Computed values

Crystal & Space group & Method & Energy of formation [eV per atom] \\
\hline
double perovskite WCaSr2O6 & No. 14 & hybrid DFT (HSE06) & -2.8 \\
PdHg2Rb2Br8 & No. 12 & DFT (PBE) & -0.9 \\